{"compound": "PdCsBr₃ (110) surface", "space_group": "C2/c", "system": "12.7-Å-thick slab", "method": "LDA (VWN)", "remark": "doubtful: it includes the strain energy of another functional's geometry", "surface energy [J/m²]": 0.16}
{"compound": "titanite-type CaGe₂O₅", "space_group": "C2/c", "system": "Ta-for-Ge substitution (6-fold site), 1/8 substitution", "method": "r2SCAN+D3(BJ)", "substitution energy [eV]": -2.43}
{"compound": "Ni₂Ti₃ (101) surface", "space_group": "P4/mmm", "system": "8.7-Å-thick slab", "method": "r2SCAN", "density of states within about 0.2 eV of the Fermi level [states/eV per atom]": 0.885, "spin polarisation near the Fermi level [%]": 10.00, "largest spin moment on one atom [μB]": 1.412}
{"compound": "CsPS3", "space_group": "Immm", "method": "HSE06", "lattice constant a [Å]": 7.321, "lattice constant b [Å]": 9.339, "lattice constant c [Å]": 9.661, "density [g/cm³]": 2.615, "mean distance to the nearest neighbour [Å]": 2.351, "mean distance from P to its 4 nearest neighbours [Å]": 2.049}
{"compound": "AuAgFr₂Cl₆", "space_group": "I4/mmm", "system": "neutral vacant Cl site (next to 1 Ag), vs. pure elements, 30 atoms/cell", "method": "r2SCAN", "defect formation energy [eV]": 1.82}
{"compound": "BiAg₄Ca₄Sb₃", "space_group": "Pm", "method": "r2SCAN", "density [g/cm³]": 6.362, "mean distance to the nearest neighbour [Å]": 2.982, "lattice constant a [Å]": 7.746, "lattice constant b [Å]": 4.607, "lattice constant c [Å]": 8.528, "β of the conventional cell [°]": 90.19}
{"compound": "PdSr₂ (101) surface", "space_group": "I4/mcm", "system": "12.7-Å-thick slab", "method": "LDA", "density of states within about 0.2 eV of the Fermi level [states/eV per atom]": 0.573}
{"compound": "Ni₁₂Co₅FeMn₂", "space_group": "Pm", "method": "HSE06", "largest spin moment on one atom [μB]": 3.933}